First-principles data

[PBEsol on rescaled r2SCAN geometries] Mo in No. 229, Al-S pair (Al on Mo's site and S on Mo's site), 108-atom host supercell (remark: not checked against measurements; may not be converged with the k-mesh; only an order of magnitude, with no vibrational entropy): log₁₀ K_pair at 100 °C (dilute-limit equilibrium ratio of pair concentration to the product of isolated-solute concentrations, all per host atom) = 1.0, log₁₀ K_pair at 400 °C (dilute-limit equilibrium ratio of pair concentration to the product of isolated-solute concentrations, all per host atom) = 0.8